HISS gives Ti on Hf's site in HfZrO4 (Pc) (net spin 0 μB at charge 0 and 1 μB at charge -1) (remark: such values missed their lab check) a spectral width of the emission at T = 0 K (e⁻ capture, initial q = 0) of 0.62 eV.
DFT (r2SCAN) predicts that the Te_Si-Pt_Si associate in diamond cubic Si (spin magnetic moments of 0 and 1 μB in charge states +2 and +1, respectively) (remark: such values missed their lab check) has a spectral width of the emission at T = 0 K (e⁻ capture, initial q = +2) of 0.06 eV.
DFT (r2SCAN) predicts that Ti on Zr's site in monoclinic ZrO2 (P21/c) (net spin 0 μB at charge 0 and 1 μB at charge -1) (remark: the host also self-traps holes; such values missed their lab check) has an emission linewidth at 0 K for hole capture by the -1 charge state of 0.54 eV.
hybrid DFT (HSE06) predicts that Co_Zn in cubic ZnTe (spin magnetic moments of 3 and 2 μB in charge states 0 and -1, respectively) (remark: such values missed their lab check) has a spectral width of the emission at T = 0 K (e⁻ capture, initial q = 0) of 0.11 eV and an emission linewidth at 0 K for hole capture by the -1 charge state of 0.12 eV.
DD-r²SCAN predicts that Au_Si in zinc-blende SiGe (alloy with ordered site occupancy, spin-only moment 1 μ_B at charge state 0, 0 μ_B at charge state -1) (remark: the spin is unsure; such values missed their lab check) has a spectral width of the emission at T = 0 K (e⁻ capture, initial q = 0) of 0.09 eV and an emission linewidth at 0 K for hole capture by the -1 charge state of 0.07 eV.
hybrid DFT (HSE06) predicts that Sn on Y's site in cubic Y2O3 (Ia-3) (on the Y site with 6 O neighbours at a mean 2.28 Å, net spin 0 μB at charge -1 and 1 μB at charge -2) (remark: one charge is never the lowest (negative U); the host also self-traps holes; such values missed their lab check) has an emission linewidth at 0 K for hole capture by the -2 charge state of 0.47 eV.
DD-r²SCAN predicts that Pd_Ti in tetragonal SrTiO3 (I4/mcm) (spin magnetic moments of 1 and 2 μB in charge states -1 and -2, respectively) (remark: depends on the cell's size; may include a distortion of the host itself; such values missed their lab check) has an emission linewidth at 0 K for hole capture by the -2 charge state of 0.54 eV.
HISS gives C on Si's site next to Mg on Si's site in 4H-SiC (P63mc) (on the hexagonal site of Si and the quasi-cubic site of Si, net spin 2 μB at charge 0 and 1 μB at charge -1, in a metastable form at charge -1) (remark: the spin is unsure; such values missed their lab check) a spectral width of the emission at T = 0 K (e⁻ capture, initial q = 0) of 0.47 eV and an emission linewidth at 0 K for hole capture by the -1 charge state of 0.40 eV.
HISS predicts that the V_As-B_Ga associate in zinc-blende GaAs (F-43m) (spin magnetic moments of 0 and 1 μB in charge states +3 and +2, respectively) (remark: one charge is never the lowest (negative U); such values missed their lab check) has a spectral width of the emission at T = 0 K (e⁻ capture, initial q = +3) of 0.08 eV.
hybrid DFT (HSE06) predicts that Co_Ti in anatase TiO2 (spin-polarized, total moment 3 μB at charge state 0 and 4 μB at charge state -1, not the lowest-energy structure but a metastable one at charge state 0) (remark: the same atoms are lower as another defect; a lower electronic state was found; such values missed their lab check) has a spectral width of the emission at T = 0 K (e⁻ capture, initial q = 0) of 0.57 eV.
HISS predicts that Ag_Al in sapphire (Al2O3) (spin magnetic moments of 2 and 1 μB in charge states 0 and -1, respectively) (remark: such values missed their lab check) has an emission linewidth at 0 K for hole capture by the -1 charge state of 0.65 eV.
DFT (r2SCAN) predicts that S_C in C (Fd-3m) (spin magnetic moments of 1 and 0 μB in charge states +1 and 0, respectively) (remark: such values missed their lab check) has an emission linewidth at 0 K for hole capture by the 0 charge state of 0.35 eV.
DD-r²SCAN gives Cl_P in zinc-blende GaP (F-43m) (spin magnetic moments of 0 and 1 μB in charge states +2 and +1, respectively) (remark: one charge is never the lowest (negative U); such values missed their lab check) a spectral width of the emission at T = 0 K (e⁻ capture, initial q = +2) of 0.10 eV and an emission linewidth at 0 K for hole capture by the +1 charge state of 0.11 eV.
DFT (r2SCAN) predicts that the V_Al-Sc_Al associate in 2H-AlN (spin-polarized, total moment 1 μB at charge state -2 and 0 μB at charge state -3, not the lowest-energy structure but a metastable one at charge state -2) (remark: such values missed their lab check) has a spectral width of the emission at T = 0 K (e⁻ capture, initial q = -2) of 0.51 eV and an emission linewidth at 0 K for hole capture by the -3 charge state of 0.40 eV.
HISS gives the N_i-Ti_Hf associate in baddeleyite-type HfO2 (spin-polarized, total moment 0 μB at charge state +1 and 1 μB at charge state 0, not the lowest-energy structure but a metastable one at charge state 0) (remark: one charge is never the lowest (negative U); the host also self-traps holes; such values missed their lab check) an emission linewidth at 0 K for hole capture by the 0 charge state of 0.56 eV.
hybrid DFT (HSE06) gives F_O in hexagonal La2O3 (oxygen site having 6 lanthanum neighbours, mean distance 2.73 Å, excess of spin-up over spin-down worth 1 μB at charge 0 and 0 μB at charge -1, charge -1 relaxed to a metastable form) (remark: the host also self-traps holes; such values missed their lab check) an emission linewidth at 0 K for hole capture by the -1 charge state of 0.42 eV.
DD-r²SCAN predicts that Cu_Hf in hafnon (HfSiO4) (spin magnetic moments of 2 and 1 μB in charge states -1 and -2, respectively) (remark: such values missed their lab check) has a spectral width of the emission at T = 0 K (e⁻ capture, initial q = -1) of 0.58 eV and an emission linewidth at 0 K for hole capture by the -2 charge state of 0.50 eV.
hybrid DFT (HSE06) predicts that interstitial H in BN (F-43m) (net spin 1 μB at charge 0 and 0 μB at charge -1, in a metastable form at charge -1) (remark: such values missed their lab check) has an emission linewidth at 0 K for hole capture by the -1 charge state of 0.80 eV.
hybrid DFT (HSE06) predicts that the V_In-F_O associate in bixbyite In2O3 (Ia-3) (6-fold O-coordinated In site, mean distance 2.19 Å, total magnetic moment 1 μB for q = -1 and 0 μB for q = -2) (remark: one charge is never the lowest (negative U); the host also self-traps holes; such values missed their lab check) has an emission linewidth at 0 K for hole capture by the -2 charge state of 0.37 eV.
DFT (r2SCAN) gives In_P in zinc-blende InP (F-43m) (spin magnetic moments of 3 and 2 μB in charge states +1 and 0, respectively) (remark: such values missed their lab check) a spectral width of the emission at T = 0 K (e⁻ capture, initial q = +1) of 0.15 eV and an emission linewidth at 0 K for hole capture by the 0 charge state of 0.14 eV.
DD-r²SCAN predicts that the Hf_Si-C_Si associate in β-Si3N4 (spin magnetic moments of 0 and 1 μB in charge states 0 and -1, respectively) (remark: such values missed their lab check) has a spectral width of the emission at T = 0 K (e⁻ capture, initial q = 0) of 0.52 eV and an emission linewidth at 0 K for hole capture by the -1 charge state of 0.67 eV.
DD-r²SCAN predicts that Ir on Ga's site in β-Ga2O3 (C2/m) (on the Ga site with 6 O neighbours at a mean 2.00 Å, net spin 1 μB at charge +1 and 0 μB at charge 0) (remark: such values missed their lab check) has a spectral width of the emission at T = 0 K (e⁻ capture, initial q = +1) of 0.54 eV.
hybrid DFT (HSE06) predicts that the Cd_Ga-Ca_Ga associate in wurtzite GaN (spin-polarized, total moment 1 μB at charge state -1 and 0 μB at charge state -2, not the lowest-energy structure but a metastable one at charge state -2) (remark: the pair isn't bound at some charges; such values missed their lab check) has a spectral width of the emission at T = 0 K (e⁻ capture, initial q = -1) of 0.38 eV and an emission linewidth at 0 K for hole capture by the -2 charge state of 0.34 eV.
DD-r²SCAN predicts that the V_O-Ge_Si associate in alpha-quartz SiO2 (spin-polarized, total moment 1 μB at charge state +1 and 0 μB at charge state 0, not the lowest-energy structure but a metastable one at charge state 0) (remark: one charge is never the lowest (negative U); such values missed their lab check) has a spectral width of the emission at T = 0 K (e⁻ capture, initial q = +1) of 0.68 eV and an emission linewidth at 0 K for hole capture by the 0 charge state of 0.65 eV.